Simulation summary

At the DFT (PBEsol) level, KBaI2Br (space group Pmmm) (at 1.5 GPa, started as P21/m) shows an enthalpy relative to the Pmmm structure of -168.1 meV/atom.